DFT results

Crystal & Space group & Functional & Result \\
\hline
SrZrO3 & Pnma & DD-r²SCANH with spin-orbit coupling & theoretical energy gap 6.3 eV \\
orthorhombic La₁₁Mg₉Co₄ intermetallic & Cmmm, no. 65 & r2SCAN & Ep,mid/Ep,max of the three principal plasma energies 0.70; α_sol (flat surface) 40 %; light transmittance τv of a layer of thickness 200 nm under daylight illumination 0.00 %; plasmonic FOM (−Re ε/Im ε) at 555 nm 0.32; power reflection coefficient at 555 nm 58 %; ΔR between polarizations at 555 nm 3 points \\